Computed values

## zincblende GaAs, (110) face, 8.0 Å film
PBE+SOC results
remark: doubtful: it includes the strain energy of another functional's geometry
surface energy γ: 0.58 J/m²
measured: surface energy 0.76 J/m² ((110) face, fracture surface energy)

## tetragonal InTlTe2, (100) face, 12.6 Å film
DFT (PBEsol) results
VBM depth below vacuum: 5.14 eV

## MnS (R-3m), Fe substituting for Mn, 1 in 14
DFT (LDA) results
remark: doubtful: it includes the strain energy of another functional's geometry
ΔE_sub: 0.50 eV

## Nb3CN2 (Immm), (001) surface, 18.8 Å film
DFT (PBE) results
calculated energy band gap: 0.00 eV

## HfPt2Se6 (C2/m), sheet, 2 layers
PBE+D3(BJ) results
mean distance to the closest neighbouring atom: 2.541 Å
height difference Δz between the highest and lowest atoms: 9.187 Å
mean interlayer d-spacing: 5.598 Å

## triclinic MoNbAs4 (P1)
DFT (LDA) results
volume: 17.1 Å³ per atom

## NiPtO4 (P2/m)
DFT (PBE) results
remark: doubtful: it includes the strain energy of another functional's geometry
E_f: -0.55 eV per atom

## orthorhombic InScYN3 (Imm2), (100) face, 5.0 Å film
DFT (r2SCAN) results
WF: 3.86 eV

## MoSi2-type AlAu2 (I4/mmm), (001) face, 8.8 Å film
vdW-DF-cx results
surface energy γ: 1.76 J/m²

## rhombohedral GeBi2Se2Te2 (R3m)
DFT (LDA) results
remark: doubtful: the gap is so narrow that the bands may be inverted
electron effective mass m*: 0.14 mₑ

## GaSe, neutral Se vacancy defect (site 2 of 3) in a sheet, 36-atom cell
DFT (PBEsol) results
CBM depth below vacuum: 4.18 eV

## cubic ordered GaSb0.75P0.25 (P-43m), Cd atom occupying a Ga lattice site, 1 in 16
DFT (r2SCAN) results
ΔE_sub: 0.73 eV

## CdAl5 (P2/m)
DFT (LDA) results
N(E) within ~0.2 eV of EF: 0.394 states/eV per atom

## LiCuH2 (I-42d), (110) surface, 6.0 Å film
DFT (PBE) results
CBM depth below vacuum: 2.60 eV

## tetragonal ordered BaZr0.5Hf0.25Ti0.25O3 (I4mm), N atom occupying an O lattice site (site 5 of 5), 8.33% N
optB88-vdW results
M_tot per cell: 1 μB
maximum local spin moment: 0.753 μB

## trigonal HfSe2 (P-3m1), N atom occupying a Se lattice site, under -0.5% of biaxial strain in the (0001) plane, 25% N
r2SCAN+rVV10 results
remark: doubtful: the moment doesn't fit the electron count, so bands are partly filled on this k-mesh
calculated electronic gap between occupied and empty levels: 0.000 eV

## SnCs2I6 double perovskite, Ge atom occupying a Sn lattice site, 1 in 4
rSCAN results
remark: doubtful: it includes the strain energy of another functional's geometry
ΔE_sub: 1.35 eV

## monoclinic V4Ta (C2/m)
PET-OMAD-S (machine-learned potential) results
B0: 167 GPa

## tetragonal InYN2 (P4/mmm), (110) face, 9.5 Å film
MACE-MPA-0 (machine-learned potential) results
surface energy γ: 0.81 J/m²

## Y2Sc2InN5 (I4mm), (110) surface, 4.7 Å film
DFT (PBEsol) results
CBM depth below vacuum: 2.57 eV

## scheelite-type ZrGeO4, (001) face, 5.3 Å film
DFT (PBEsol) results
CBM depth below vacuum: 3.72 eV

## BiSbSe2Te, neutral Se vacancy (next to 1 Bi and 2 Sb) in a sheet, 20-atom cell
DFT (PBE) results
remark: doubtful
CBM depth below vacuum: 4.56 eV

## rhombohedral ordered Ge0.5Sn0.5S0.5Se0.5 (R3m), neutral Se vacancy defect, 28-atom cell
DFT (PBEsol) results
average outward displacement of the defect's nearest neighbors: -0.009 Å
largest displacement magnitude among host-lattice atoms: 0.436 Å

## ZnGeN2 (R3m), C substituting for N (next to 3 Ge and 1 Zn), 1 in 14
DFT (PBE) results
ΔE_sub: 1.10 eV